Simulation summary

| crystal | symmetry | functional | result |
|---|---|---|---|
| platinum disulfide | R-3m, rhombohedral | G₀W₀@r2SCAN | complexity factor of the electrons by G0W0 7.6; electron mass by G0W0, in the lightest direction 0.49 mₑ; electron mass by G0W0, in the heaviest direction 0.66 mₑ; assured complexity factor of the electrons by G0W0 7; assured density-of-states mass of the electrons by G0W0 1.65 mₑ |
| SrBi2Ta2O9 | I4/mmm | G₀W₀@r2SCAN | complexity factor of the electrons by G0W0 1.2; electron mass by G0W0, in the lightest direction 0.76 mₑ; electron mass by G0W0, in the heaviest direction 4.00 mₑ; assured complexity factor of the electrons by G0W0 1.2; assured density-of-states mass of the electrons by G0W0 1.15 mₑ |
| strontium metatantalate | P4/mmm, tetragonal | G₀W₀@r2SCAN | complexity factor of the electrons by G0W0 2.1; electron mass by G0W0, in the lightest direction 0.30 mₑ; electron mass by G0W0, in the heaviest direction 6.23 mₑ; assured complexity factor of the electrons by G0W0 2.1; assured density-of-states mass of the electrons by G0W0 0.72 mₑ |
| V2O5 | P4/n | G₀W₀@r2SCAN | complexity factor of the electrons by G0W0 3.4; electron mass by G0W0, in the lightest direction 0.98 mₑ; assured complexity factor of the electrons by G0W0 2.2; assured density-of-states mass of the electrons by G0W0 2.25 mₑ |
| O12 Sn5 Ti1 | P-421m, tetragonal | G₀W₀@r2SCAN | complexity factor of the electrons by G0W0 1; electron mass by G0W0, in the lightest direction 0.27 mₑ; electron mass by G0W0, in the heaviest direction 0.38 mₑ; assured complexity factor of the electrons by G0W0 1; assured density-of-states mass of the electrons by G0W0 0.29 mₑ |
| α-Zr2N2S | - | G₀W₀@r2SCAN | complexity factor of the electrons by G0W0 2.1; electron mass by G0W0, in the lightest direction 0.33 mₑ; electron mass by G0W0, in the heaviest direction 0.72 mₑ; assured complexity factor of the electrons by G0W0 2.1; assured density-of-states mass of the electrons by G0W0 0.67 mₑ |
| zirconium diselenide | R-3m, rhombohedral | G₀W₀@r2SCAN | complexity factor of the electrons by G0W0 4.7; electron mass by G0W0, in the lightest direction 0.37 mₑ; electron mass by G0W0, in the heaviest direction 0.74 mₑ; assured complexity factor of the electrons by G0W0 4.7; assured density-of-states mass of the electrons by G0W0 1.25 mₑ |
| MgPtS3 | R-3 | G₀W₀@r2SCAN | complexity factor of the electrons by G0W0 5.1; electron mass by G0W0, in the lightest direction 0.91 mₑ; electron mass by G0W0, in the heaviest direction 1.35 mₑ; assured complexity factor of the electrons by G0W0 5.1; assured density-of-states mass of the electrons by G0W0 3.45 mₑ |
| AgTaO3 | R-3c | G₀W₀@r2SCAN | complexity factor of the electrons by G0W0 6.2; electron mass by G0W0, in the lightest direction 0.50 mₑ; electron mass by G0W0, in the heaviest direction 0.55 mₑ; assured complexity factor of the electrons by G0W0 3.6; assured density-of-states mass of the electrons by G0W0 1.51 mₑ |
| Ba2 O6 Ta1 Tl1 | Fm-3m, cubic | G₀W₀@r2SCAN | complexity factor of the electrons by G0W0 2.8; electron mass by G0W0, in the lightest direction 0.34 mₑ; electron mass by G0W0, in the heaviest direction 0.34 mₑ; assured complexity factor of the electrons by G0W0 2.8; assured density-of-states mass of the electrons by G0W0 0.68 mₑ |
| Cd1 Na4 P2 | Pmn21, orthorhombic | G₀W₀@r2SCAN | complexity factor of the electrons by G0W0 1; electron mass by G0W0, in the lightest direction 0.12 mₑ; electron mass by G0W0, in the heaviest direction 0.24 mₑ; assured complexity factor of the electrons by G0W0 1; assured density-of-states mass of the electrons by G0W0 0.15 mₑ |
| Te4 Tl1 Y1 | P4/mcc, tetragonal | G₀W₀@r2SCAN | complexity factor of the electrons by G0W0 9.3; electron mass by G0W0, in the lightest direction 0.32 mₑ; electron mass by G0W0, in the heaviest direction 1.22 mₑ; assured complexity factor of the electrons by G0W0 9.3; assured density-of-states mass of the electrons by G0W0 1.89 mₑ |
| alpha-germanium telluride | R3m, rhombohedral | G₀W₀@r2SCAN | complexity factor of the electrons by G0W0 5.5; electron mass by G0W0, in the lightest direction 0.10 mₑ; electron mass by G0W0, in the heaviest direction 0.27 mₑ; assured complexity factor of the electrons by G0W0 5.5; assured density-of-states mass of the electrons by G0W0 0.53 mₑ |